Simulation summary

Task: estimate the LDA result for Pt substituting for Au (next to 6 Au and 8 La) in La2Au3 [I4/mmm] (1 in 15).
Answer: electronic density of states near the Fermi level (within about 0.4 eV) 0.626 states/eV per atom

Task: estimate the HSEsol result for a neutral Au vacancy in tetragonal YRhAu2 [P4/mmm] (32-atom simulation cell).
Answer: electronic density of states near the Fermi level (within about 0.4 eV) 0.124 states/eV per atom

Task: estimate the r2SCAN result for rhombohedral RuNiCu2 [R3m].
Answer: heat of formation 0.15 eV/atom

Q: What does WC give for cubic BeZn3S4 [P-43m]?
A: The calculated bandgap is 2.74 eV.

Q: What does mBEEF give for an Au atom occupying a Pd lattice site in tetragonal La2Pd2Pb [P4/mbm] (1 out of 12) (remark: doubtful: it includes the strain energy of another functional's geometry)?
A: The ΔE_sub is -0.04 eV.

Q: What does optB88-vdW give for TaWMoSe6 [Cm] (remark: doubtful: it includes the strain energy of another functional's geometry)?
A: The heat of formation is -0.62 eV/atom.

Q: What does r2SCAN give for BeP2 [C2/c]?
A: The volume per atom is 15.8 A^3/atom.

Q: What does r2SCAN give for Ni substituting for Ag in PtAgCu2 [P4/mmm] (1 in 8)?
A: The electronic density of states near the Fermi level (within about 0.4 eV) is 0.440 states/eV per atom.

Q: What does PET-OMat-S+D3(BJ) (machine-learned potential) give for a neutral Al-on-As antisite (site 2 of 3) in monoclinic Al6PAs5 [Cm] (relative to the pure elements, supercell of 36 atoms)?
A: The formation energy E_f is 3.74 eV.

Q: What does r2SCAN give for a neutral N vacancy (site 1 of 2) in tetragonal Al5N4P [I-4m2] (50-atom simulation cell)?
A: The electronic density of states near the Fermi level (within about 0.4 eV) is 0.100 states/eV per atom.

Task: estimate the HSE06 result for a (0 1 0) slab of monoclinic Cu2ZnSiO4 [C2/m] (5.6 Å slab).
Answer: calculated bandgap 2.83 eV

Q: What does PBEsol give for monoclinic AgAuCuSn [P21/m]?
A: The lowest ω_opt(Γ) (< 0 if imaginary) is 37.94 cm^-1.

Task: estimate the r2SCAN+SOC result for a (10-11) slab of D019 Ti3Sn [P63/mmc] (6.9 Å slab).
Answer: electronic density of states near the Fermi level (within about 0.2 eV) 1.327 states/eV per atom

Q: What does PBEsol give for a Ru atom occupying a Cu lattice site in 3R beta-CuCNS [R3m] (1 out of 8)?
A: The ΔE_sub is 2.69 eV.

Q: What does r2SCAN give for tetragonal Ba3MgAg2 [P4/mmm]?
A: The cell parameter a is 4.127 Å and the cell length c is 12.90 Å.

Q: What does r2SCAN give for BaPt2P [Fddd]?
A: The cell parameter a is 7.423 Å, the cell length b is 7.425 Å, the cell length c is 15.19 Å, the theoretical density is 8.861 g cm⁻³, the ⟨d_NN⟩ is 2.605 Å and the mean P–neighbor distance (4 nearest neighbors) is 2.308 Å.